DFT results

Calculations on Sr8PdAu2 (C2/m, #12) with r²SCAN yield a nearest neighbours (Sr–Pd) of 2.98 Å and a nearest neighbours (Sr–Au) of 3.16 Å. Calculations on GdCrIrO6 (P-31c) with r2SCAN+U yield a nearest neighbours (Ir–O) of 1.94 Å, a nearest neighbours (Cr–O) of 1.95 Å and a nearest neighbours (Gd–O) of 2.32 Å. With r2SCAN+rVV10, we obtain for LaIn2AlSe6 (C2/c) a nearest neighbours (Al–Se) of 2.36 Å, a nearest neighbours (In–Se) of 2.55 Å and a nearest neighbours (La–Se) of 3.02 Å. Calculations on Co4GaAl3 (Pmmm) with r²SCAN yield a nearest neighbours (Co–Al) of 2.45 Å and a nearest neighbours (Co–Ga) of 2.46 Å. Calculations on Mn6CoRh (P4/mmm) with r²SCAN yield a nearest neighbours (Mn–Co) of 2.58 Å, a nearest neighbours (Mn–Mn) of 2.58 Å and a nearest neighbours (Mn–Rh) of 2.68 Å. With r²SCAN, we obtain for Zr3Cu2 (P4/mmm, #123) a nearest neighbours (Zr–Cu) of 2.81 Å and a nearest neighbours (Zr–Zr) of 3.18 Å. With r2SCAN+rVV10, we obtain for C10H18O3 (P-1, #2) a nearest neighbours (H–O) of 0.98 Å, a nearest neighbours (C–H) of 1.09 Å, a nearest neighbours (C–O) of 1.23 Å and a nearest neighbours (C–C) of 1.50 Å. Calculations on SrMg30ZnO32 (P4/mmm, #123) with r²SCAN yield a nearest neighbours (Zn–O) of 1.94 Å, a nearest neighbours (Mg–O) of 1.96 Å and a nearest neighbours (Sr–O) of 2.29 Å.